Computed values

amorphous SiO2 (4.1 OH/nm²), etch step (*O)3Si(OH) + HF(g) + NH3(g) → (*O)3SiF + H2O(g) + NH3(g) (HF replacing OH, with NH3 as the proton's relay), initial first coordination shell of one Si: four O neighbors at 1.60, 1.63, 1.64, 1.64 Å, in-plane cell area 1.45 nm² | rev-vdW-DF2//r2SCAN+rVV10 (remark: not checked against measurements; one patch of a glass that a learned potential made; one site of one small amorphous model; the surface is metastable, as it has a lower form) | total adsorption energy of both molecules before reaction, negative if bound: -1.82 eV | reaction energy from the separated reactants to the separated products: -0.23 eV | E(adsorbed products) − E(separated reactants): -1.03 eV | E_des,total (both gaseous products): 0.81 eV